We ran r2SCAN on a disordered solid solution of Zn0.375Mg0.625GeO3 [R-3, rhombohedral] and found that its energy of mixing is -1.0 meV atom⁻¹, its regular-solution interaction parameter is -0.021 eV per shared site, its crystallographic density Dx is 5.45 g/cm³ and its relative volume of mixing ΔV_mix/V_Vegard is 0.0 %.
When Cr2Ag2GeS6(0 0 1) [C2/m, monoclinic] (terminated by a half layer of Ag over 3 S, from the bulk band edges) is calculated with HSE06, the ionization potential is 4.61 eV.
When Co migration by the interstitial mechanism in MgO [Fm-3m] (rock-salt, charge +1, unpaired electrons: 2) is calculated with HSE06, the three-dimensional migration energy is 0.28 eV.
We ran r2SCAN with HSE06 band edges on S vacancy in CaIn2S4 [Cccm] (site 8k at 0.25 0.25 0.18) (remark: further charges may be stable) and found that its ε(+2/0) − Ev is 1.31 eV, its Ec − ε(+2/0) is 1.80 eV, its ε(0/-2) − Ev is 2.47 eV and its Ec − ε(0/-2) is 0.64 eV.
We ran r2SCAN with HSE06 band edges on the point defect C_{O} in Ba3As2P4O16 [C2/c, monoclinic] (at (0.16, 0.43, 0.34), Wyckoff 8f) and found that its ε(+2/+1) − Ev is 1.43 eV, its Ec − ε(+2/+1) is 4.74 eV, its ε(+1/0) − Ev is 2.61 eV, its Ec − ε(+1/0) is 3.56 eV, its ε(0/-1) − Ev is 3.29 eV and its Ec − ε(0/-1) is 2.88 eV.
We ran r2SCAN on an isolated As impurity in tetragonal Fe2B [I4/mcm, tetragonal] (remark: it replaces B; with a chemical potential of -0.73 eV for the replaced atom) and found that its solution enthalpy referenced to the pure solute element is 1.62 eV.
We ran r2SCAN with HSE06 band edges on Cl on S's site in ZrP2S6 [P42/m] (site 8k at 0.21 0.31 0.18) and found that its unpaired electron number in the q = +1 state is 0.00, its unpaired electron number in the q = 0 state is 1 and its unpaired electron number in the q = -1 state is 0.00.
When the point defect Mg_{i} in Be2MgS3 [Cc, monoclinic] is calculated with HSE06 (remark: further charges may be stable), the ε(+2/+1) − Ev is 3.17 eV, the Ec − ε(+2/+1) is 0.94 eV, the ε(+1/0) − Ev is 3.49 eV and the Ec − ε(+1/0) is 0.63 eV.
We ran r2SCAN+rVV10 with HSE06 band edges on the point defect Li_{Mg} in CdMgTeSe [R3m, rhombohedral] and found that its ε(0/-1) − Ev is 0.11 eV and its Ec − ε(0/-1) is 1.72 eV.
We ran r2SCAN on ZnS(11-20) [P3m1, trigonal] (terminated by ZnS over ZnS) and found that its direction-averaged surface stress (tensile positive) is 0.2 N/m.
When the point defect Dy_{i} in DyKS2 [R-3m, rhombohedral] is calculated with r2SCAN+rVV10 with HSE06 band edges (remark: further charges may be stable), the number of unpaired spins in the +3 charge state (4f electrons not counted) is 0.00, the number of unpaired spins in the +2 charge state (4f electrons not counted) is 1, the number of unpaired spins in the +1 charge state (4f electrons not counted) is 2 and the number of unpaired spins in the 0 charge state (4f electrons not counted) is 3.
We ran r2SCAN with HSE06 band edges on the point defect N_{O} in rhombohedral TiBaO3 (optimal growth conditions for forming the defect) and found that its formation energy for EF in the middle of the band gap is 1.79 eV.
When migration of the Al_{Ti}–V_{Ti} pair in rutile TiO2 (-5 charge state) is calculated with CCSD(T) embedded in RPA+ (remark: The guest and the vacancy have formal charges of one sign, so they may repel, and be kept together only by the definition; this method missed its lab check), the three-dimensional diffusion barrier is 1.89 eV.
We ran r2SCAN with HSE06 band edges on the point defect V_{O} in SiO2 [C2221, orthorhombic] (Wyckoff position 8c at (0.16, 0.22, 0.95), growth conditions giving the defect its lowest formation energy) (remark: further charges may be stable; From another starting structure this defect rearranged the whole cell, so a lower form exists, its energies are upper limits, and its levels may be wrong) and found that its formation energy for EF in the middle of the band gap is 1.10 eV.
When GaCu2LaSr2O7(3 1 0) [Ima2, orthorhombic] (terminated by Cu over Ga, from the bulk band edges) is calculated with HSE06, the electron affinity χ is 2.53 eV.
When AgC2N3(0 1 0) [Pnma, orthorhombic] (terminated by AgC2N3 over AgC2N3, from the bulk band edges) is calculated with HSE06, the electron affinity χ is 2.20 eV.